First-principles data

compound & symmetry & functional & result \\
\hline
PaTcGe & Pnma & PBEsol & net transport spin polarization along the majority-spin direction 0.00 % \\
tetragonal Cu5 Te4 & P4mm & r2SCAN & net transport spin polarization along the majority-spin direction 0.00 %; ωp,min over all directions 3.16 eV; largest principal plasma frequency 4.18 eV; ρλ figure of merit 17.5 10⁻¹⁶ Ω m²; ρλ figure of merit along the optimum axis 15.2 10⁻¹⁶ Ω m²; product of bulk resistivity and mean free path along the least favourable axis 24.9 10⁻¹⁶ Ω m² \\